Computed values

compound, symmetry, method, colour CIELAB (L*), colour CIELAB (a*), colour CIELAB (b*), colour CIELAB (C*)
Zr3AgC, Cmcm, r2SCAN, 74, 6, 9, 11
Ag3InLa2Zn4, P-4m2, r2SCAN, 81, -2, 8, 8
AgHoSn, P63mc, r2SCAN, 79, -1, 8, 8
Ca2Ir2Mg, Immm, r2SCAN, 75, 1, 5, 5
PtRhTiZn, F-43m, r2SCAN, 72, 5, -7, 8
CuLaNi2, R-3m, r2SCAN, 80, -1, 6, 6
AuNiRhZn3Zr3, P-6, r2SCAN, 81, -4, 4, 5
Fe2TaGa, Fm-3m, r2SCAN, 74, 1, 2, 2
AgCu4Pd, F-43m, r2SCAN, 84, -5, 3, 6
Hf2TiNbC4, P2/m, r2SCAN, 71, -2, -1, 2
BiIn3Sn, C2/m, r2SCAN+rVV10, 94, 0.00, 0.00, 0.00
Pt6SnZn, P4/mmm, r2SCAN, 85, -3, 2, 4
FeGe, Pnma, r2SCAN, 77, 1, 3, 3
MgPt6Zn5, Immm, r2SCAN, 80, 0.00, 5, 5
Au12BaGa6, R-3m, r2SCAN, 88, -1, 5, 5
C15 TiCo2, Fd-3m, r2SCAN, 79, 5, -2, 6
Ca4NRh, C2/c, r2SCAN, 66, 7, 4, 8
Pt5SbZr, P4/mmm, r2SCAN, 83, -4, -4, 5
Ag2Pd6Sn, C2/m, r2SCAN, 82, 0.00, 6, 6
Am2O6TiZr, I4/m, r2SCAN+U, 52, -9, 1, 9
GaHf4Si3, Pmm2, r2SCAN, 75, 1, 3, 3
Pd6PtTa, I4/mmm, r2SCAN, 83, 1, 3, 3
CaZrP, P4/nmm, r2SCAN, 64, 4, -1, 4
Hf3C2As, P63/mmc, r2SCAN, 79, -5, 11, 12
AlCu4ScTiZn, P4/mmm, r2SCAN, 71, 5, 5, 7
Sc3N2S, P63/mmc, r2SCAN, 53, 17, 5, 18
PdZn3, I4/mmm, r2SCAN, 82, -1, 4, 4
C4O3Ti8, C2/m, r2SCAN, 76, -1, 11, 12
AlHf5Ru4, P4/mmm, r2SCAN, 77, -1, 3, 3
Ag2La3Si4Zn2, Immm, r2SCAN, 73, 1, -2, 2
Al2BaMg3, C2/m, r2SCAN, 82, 1, -5, 5
B2BaIr2, I4/mmm, r2SCAN, 66, -4, 0.00, 4